r2SCAN predicts that tetragonal MoNpO6Sc (P42nm, #102) has an average electron effective mass of 3.90 m_0.